r2SCAN meta-GGA predicts that Ac2NiCoO6 (R-3) has a magnetic moment of 0.30 μ_B/atom.